{"formula": "isolated slab with 6 metal-atom layers built from bulk P42/nmc HfO₂ in the (101) orientation", "case": "Miller indices based on a 3.6 × 3.6 × 5.2 Å unit cell, unpassivated, 2 Dy_Hf + 1 V_O per 45 Å² cell, Dy in the first subsurface cation layer", "xc": "one-shot HSE06 on r2SCAN+rVV10 orbitals and geometries", "remark": "not checked against measurements; the doped film is only metastable", "solution energy (taking up bixbyite Dy2O3 and giving off monoclinic HfO2) [eV per Dy]": -0.751}